1. monoclinic Li2CoCrO4 in P2/m: DFT (PBEsol) max. atomic spin moment m_s 2.322 μ_B
2. (111)-oriented cubic Pu3Ga surface in Pm-3m, slab thickness = 10.3 Å: DFT (PBEsol) (remark: not the ground state; doubtful: differences from other cells or methods may come from unequal k-meshes, smearings or other settings) max. atomic spin moment m_s 5.221 μ_B
3. tetragonal MnAl2Ga in P4_2/mnm: DFT (r2SCAN) max. atomic spin moment m_s 1.155 μ_B
4. rhodochrosite (MnCO3): r2SCAN+rVV10 max. atomic spin moment m_s 4.561 μ_B; vs experiment: ordered moment = 5 μB (calcite, for Mn)
5. (001)-oriented monoclinic InMnI3 surface in C2/m, slab thickness = 10.6 Å: hybrid DFT (HSE06) (remark: not the ground state) max. atomic spin moment m_s 4.464 μ_B
6. tetragonal Li4NpO5 in I4/m: PBEsol+SOC (remark: doubtful: the moment doesn't fit the electron count, so bands are partly filled on this k-mesh) max. atomic spin moment m_s 0.957 μ_B, magnitude of the largest atomic orbital magnetic moment 0.629 μ_B
7. rhombohedral MgSc2MnO6 in R-3: hybrid DFT (HSE06) max. atomic spin moment m_s 2.740 μ_B
8. trigonal U3O8 in P-31m: OFR2 max. atomic spin moment m_s 1.034 μ_B
9. tetragonal RbGdTe4 in P4/nbm: PBEsol+SOC max. atomic spin moment m_s 6.710 μ_B, magnitude of the largest atomic orbital magnetic moment 0.121 μ_B
10. tetragonal Li3UO4 in I4/mmm: PBEsol+SOC (remark: doubtful: the moment doesn't fit the electron count, so bands are partly filled on this k-mesh) max. atomic spin moment m_s 0.889 μ_B, magnitude of the largest atomic orbital magnetic moment 1.171 μ_B
11. elpasolite Rb2NaErF6: HLE16 max. atomic spin moment m_s 2.582 μ_B
12. tetragonal GdVO4 in I4_1/amd: SCAN+rVV10 max. atomic spin moment m_s 6.826 μ_B
13. tetragonal MnFeGa in I4mm, Mn_Ga^0 center, 27-atom supercell: DFT (PBEsol) (remark: doubtful) max. atomic spin moment m_s 2.576 μ_B
14. CsMnTe2 in P-1: DFT (PBEsol) max. atomic spin moment m_s 3.366 μ_B
15. (11-20)-oriented trigonal Rb2NaMnH6 surface in P-3m1, slab thickness = 8.9 Å: TASK max. atomic spin moment m_s 3.829 μ_B
16. K2MnHgCl6 in P-1, (110) surface, 14.4 Å film: GAM (remark: not the ground state) max. atomic spin moment m_s 4.486 μ_B
17. NbRhCoGa in F-43m: hybrid DFT (HSE06) max. atomic spin moment m_s 1.841 μ_B
18. K2CuVSe4 in Fddd, (100) surface, 4.2 Å film: DFT (PBEsol) max. atomic spin moment m_s 2.302 μ_B
19. (001)-oriented monoclinic GdRuO4 surface in P2_1/c, slab thickness = 3.6 Å: DFT (r2SCAN) (remark: not the ground state) max. atomic spin moment m_s 6.756 μ_B
20. AuCoF6 in P-1, sheet, 1 layer: DFT (r2SCAN) max. atomic spin moment m_s 3.008 μ_B
21. rhombohedral Cs2TlTiCl6 in R-3: DFT-LDA max. atomic spin moment m_s 0.754 μ_B
22. tetragonal Li2VF6 in P4_2/mnm: WC max. atomic spin moment m_s 0.919 μ_B
23. (11-20)-oriented rhombohedral NiPtO3 surface in R-3, slab thickness = 7.7 Å: HISS (remark: not the ground state) max. atomic spin moment m_s 1.707 μ_B
24. monoclinic FeSO4F in C2/c, Ni_Fe center, 1/4 substitution: DFT (r2SCAN) (remark: not the ground state) max. atomic spin moment m_s 4.126 μ_B
25. triclinic BiCrS3 in P-1: TASK max. atomic spin moment m_s 3.410 μ_B
26. monoclinic TiV3O8 in Pm: DFT-LDA max. atomic spin moment m_s 1.160 μ_B
27. Np4O4I3Br in I4mm: rev-vdW-DF2 max. atomic spin moment m_s 3.903 μ_B
28. monoclinic CuCrGeS4 in C2/m: DFT (r2SCAN) max. atomic spin moment m_s 2.746 μ_B
29. (001)-oriented scheelite-type EuMoO4 surface, slab thickness = 5.8 Å: DFT (PBEsol) max. atomic spin moment m_s 6.588 μ_B
30. rhombohedral GdZnPO in R-3m: DFT (PBEsol) max. atomic spin moment m_s 6.834 μ_B
31. NiVO4 in C2/c: PBEsol+SOC max. atomic spin moment m_s 0.711 μ_B, magnitude of the largest atomic orbital magnetic moment 0.061 μ_B
32. (001)-oriented monoclinic Ba2CuP2O8 surface in C2/m, slab thickness = 6.6 Å: hybrid DFT (HSE06) (remark: not the ground state) max. atomic spin moment m_s 0.766 μ_B